{"formula": "Cu2ScO4", "sg": "C2/c", "xc": "r²SCAN", "convex hull distance ΔE_hull [meV/atom]": 4, "E_coh per atom [eV atom⁻¹]": 5.13, "theoretical density [g cm⁻³]": 5.67}
{"formula": "Co1 K2 N6 Na1 O12", "sg": "Fm-3, cubic", "xc": "r2SCAN+U", "remark": "without LO-TO splitting", "highest Γ-point phonon frequency [cm⁻¹]": 1436}
{"formula": "B2 Li3 O6 Sc1", "sg": "P21/c, monoclinic", "case": "temp. 600 K", "xc": "r²SCAN", "phonon frequency below which 50% of the heat is carried for a grain size of 100 nm [cm⁻¹]": 90, "phonon frequency below which 90% of the heat is carried for a grain size of 100 nm [cm⁻¹]": 240}
{"formula": "Mg1 O4 Se1", "sg": "Cmcm, orthorhombic", "xc": "r²SCAN", "rms displacement of Mg along the a axis at 298 K [Å]": 0.090, "u_rms(Mg) along b at 298 K [Å]": 0.083, "square root of the c-axis mean-square displacement (MSD) of Mg at 298 K [Å]": 0.081, "rms displacement of Se along the a axis at 298 K [Å]": 0.063, "u_rms(Se) along b at 298 K [Å]": 0.068, "square root of the c-axis mean-square displacement (MSD) of Se at 298 K [Å]": 0.078}